Simulation summary

Crystal & System & Theory & Remark & q (E$_{VBM}$ ≤ E$_{F}$ ≤ E$_{CBM}$, GaN) [e] \\
\hline
O vacancy close to the GaN(0001)/Al$_{2}$O$_{3}$ interface & 1.1 Å into the amorphous Al2O3 from interface 2, the N face, (000-1), of GaN against Al2O3 & r²SCAN & one site in one model; shallow levels aren't counted; the defect moves or rebonds away from this site; a lower structure may be missing & 2 \\
Mg on Ga's site with added H near the interface of SiO2 on the polar faces of GaN & 3.5 Å into the GaN from interface 1, the Ga face, (0001), of GaN against SiO2 & r²SCAN & one site in one model; shallow levels aren't counted & 0.00 \\
interstitial H near Si$_{3}$N$_{4}$-covered polar faces of GaN & 4.9 Å into the GaN from interface 2, the N face, (000-1), of GaN against Si3N4, bonded to 1 N at charge +1, bonded to 3 Ga at charge -1 & r²SCAN & one site in one model; shallow levels aren't counted & 1 \\
interstitial H atom near the interface of Al$_{2}$SiO$_{5}$ with GaN(0001) & 5.1 Å into the GaN from interface 2, the N face, (000-1), of GaN against Al2SiO5, bonded to 1 N at charge +1, bonded to 3 Ga at charge -1 & r²SCAN & one site in one model; shallow levels aren't counted & 1 \\